CsVF6 (R-3) by r2SCAN+rVV10 => enthalpy of formation -3.15 eV/atom
MnCuGe (F-43m) by r2SCAN => largest local moment 3.92 Bohr magnetons, magnetisation μ_0M 1.00 T, absolute DOS spin polarization at E_F 57 %, lowest energy among non-FM spin configurations, referenced to FM 132 meV per magnetic atom